DFT results

Formula; Symmetry; System; Theory; Result
orthorhombic Pb₅SnS₃Se₃; No. 25; Cl at the S position (site 1 of 3), 1 in every 12 substituted; hybrid DFT (HSE06); "calculated maximum bandgap in the neighbourhood of the Fermi energy 0.487 eV; calculated energy separation between the highest filled and lowest empty states 0.000 eV"
monoclinic PtTa₂S₆; No. 12; Se at the S position (site 2 of 3), 1 in every 18 substituted; r2SCAN+D3(BJ); "lattice parameter a 11.94 Å; b lattice parameter 3.281 Å; unit-cell parameter c 10.03 Å; mean dopant–neighbour distance over the 3 closest atoms 2.549 Å; relative change in volume per atom 1.165 %"